amorphous InGaO_x (In/Ga = 1/2), Ga atom (neighbours O at 1.84, 1.86, 1.88 and 1.91 Å; nearest metal In at 2.94 Å; 2.38 Å from the defect) at interstitial H (charge +1; as a hydroxyl; nearest metals Ga at 2.4 Å, Ga at 2.5 Å, In at 2.5 Å, Ga at 2.6 Å and In at 2.8 Å) | r2SCAN ΔSCF (remark: not checked against measurements; a learned potential made the glass; without the cell's charged background, about 0.2 eV higher per unit of positive charge) | core-electron binding energy shift ΔCEBE of Ga 2p from the Ga mean in the defect-free film 0.57 eV
amorphous Ga-Zn oxide (Ga:Zn = 5:1), nearest metal to an H on metal at an O vacancy holding two H (charge 0) | HSE06 ΔSCF on r2SCAN geometries (remark: not checked against measurements; a learned potential made the glass; some sites include a lasting rearrangement of the glass) | Ga 2p BE shift vs. the defect-free film's Ga mean (average of 16 Ga sites) -0.11 eV | Ga 2p CLS (min. of 16 Ga sites, site BE minus average Ga BE in the defect-free film) -0.54 eV | E_b(Ga 2p, highest of 16 Ga sites) − E_b(Ga 2p, defect-free film mean) 0.25 eV | 1σ spread of the Ga 2p core-level binding-energy shift over 16 sites where that atom is Ga 0.24 eV | Ga 2p core-level shift (CLS) from the mean Ga 2p binding energy of the defect-free film, averaged over the 6 sites with 3 O and 1 H nearest neighbours -0.09 eV | Ga 2p core-level shift (CLS) from the mean Ga 2p binding energy of the defect-free film, averaged over the 3 sites with 3 O and 2 H nearest neighbours 0.20 eV
amorphous InGaO_x (In/Ga = 1/5), Ga atom (with a share of the trapped electrons; neighbours O at 1.86, 1.90 and 1.99 Å; nearest metal Ga at 2.41 Å; 3.02 Å from the defect) at interstitial H (charge -1; as a hydroxyl; nearest metals Ga at 2.6 Å, Ga at 2.7 Å, Ga at 2.8 Å, Ga at 2.9 Å and Ga at 3.0 Å) | LAK ΔSCF on r2SCAN geometries (remark: not checked against measurements; a learned potential made the glass; metals trap two of the electrons, and in HSE06 such forms are almost never as stable as charge +1; includes a lasting rearrangement of the glass; without the cell's charged background, about 0.2 eV higher per unit of positive charge) | core-electron binding energy shift ΔCEBE of Ga 2p from the Ga mean in the defect-free film -0.55 eV
amorphous GaZnO_x (Ga/Zn = 1/1), Ga atom (neighbours O at 1.80, 1.83 and 1.89 Å; H at 1.65 Å; nearest metal Zn at 3.11 Å; 1.65 Å from the defect) at an O vacancy holding one H (charge -1; as H on metal; the missing O was bonded to 2 Ga and 2 Zn; nearest metals Ga at 1.7 Å, Zn at 2.1 Å, Ga at 2.3 Å, Zn at 2.4 Å and Zn at 2.8 Å) | r2SCAN ΔSCF (remark: not checked against measurements; a learned potential made the glass; it may ionize in a larger cell; metals trap two of the electrons; without the cell's charged background, about 0.2 eV higher per unit of positive charge) | core-electron binding energy shift ΔCEBE of Ga 2p from the Ga mean in the defect-free film -0.18 eV
Ga2O3 with an amorphous structure, Ga atom (with a share of the trapped electrons; neighbours O at 1.87, 1.89 and 1.89 Å; nearest metal Ga at 2.41 Å; 3.21 Å from the defect) at interstitial H (charge -1; as a hydroxyl; nearest metals Ga at 2.4 Å, Ga at 2.6 Å, Ga at 2.6 Å, Ga at 2.7 Å and Ga at 2.8 Å) | LAK ΔSCF on r2SCAN geometries (remark: not checked against measurements; a learned potential made the glass; metals trap two of the electrons; includes a lasting rearrangement of the glass; without the cell's charged background, about 0.2 eV higher per unit of positive charge) | core-electron binding energy shift ΔCEBE of Ga 2p from the Ga mean in the defect-free film -0.78 eV
non-crystalline In–Ga–Zn oxide with [In]:[Ga]:[Zn] = 1:4:1, Ga atom (neighbours O at 1.84, 1.90, 1.96 and 1.96 Å; H at 1.70 Å; nearest metal Ga at 3.20 Å; 1.7 Å from the defect) at interstitial H (charge -1; as H on metal; nearest metals Ga at 1.7 Å, Ga at 1.8 Å, Ga at 2.7 Å, Ga at 2.9 Å and Zn at 3.2 Å) | r2SCAN ΔSCF (remark: not checked against measurements; a learned potential made the glass; usually not the lowest form at this charge; without the cell's charged background, about 0.2 eV higher per unit of positive charge) | core-electron binding energy shift ΔCEBE of Ga 2p from the Ga mean in the defect-free film -0.52 eV
coherently strained Al0.25Ga0.75N on GaN(0001), Ga atom (bonded to 3 N at 1.93 to 1.94 Å; 2.0 Å from the defect's centre; 6.2 Å into the GaN from the interface at the Ga face (0001) of GaN) at an N vacancy (charge +1; 6.2 Å into the GaN from the interface at the N face (000-1) of GaN) in a stack | PBEsol ΔSCF on HSE06 geometries (remark: atoms' shifts narrowly missed their lab check; one small model of the interface; the alloy is an ordered stand-in) | Ga 2p CLS vs. the mean BE in the defect-free GaN interior 0.50 eV | initial-state Ga 2p CLS vs. the mean line of the defect-free GaN interior 0.91 eV | final-state shift ΔE_fin(Ga 2p) relative to the defect-free GaN interior mean -0.41 eV
amorphous InGaO_x (In/Ga = 2/1), Ga atom (neighbours O at 1.89, 1.95, 1.97 and 1.98 Å; H at 1.65 Å; nearest metal Ga at 3.10 Å; 1.65 Å from the defect) at an O vacancy holding one H (charge +1; as H on metal; the missing O was bonded to 1 In and 2 Ga; nearest metals In at 1.6 Å, Ga at 1.9 Å, Ga at 3.2 Å, In at 3.2 Å and Ga at 3.3 Å) | r2SCAN ΔSCF (remark: not checked against measurements; a learned potential made the glass; includes a lasting rearrangement of the glass; without the cell's charged background, about 0.2 eV higher per unit of positive charge) | core-electron binding energy shift ΔCEBE of Ga 2p from the Ga mean in the defect-free film -0.31 eV